First-principles data

Crystal & Space group & Case & Functional & low-frequency dielectric constant & observed \\
\hline
zinc-blende GaN & F4̄3m, No. 216 & at the lattice parameters of AlN & PBE+D3 & 9.2 & unstrained GaN (zincblende, F-43m): static permittivity 9.3 \\
Mg₂SnSiO₆ & R3, No. 146 & +1.2% uniaxial deformation along [0001] & PBE & 11.3 & - \\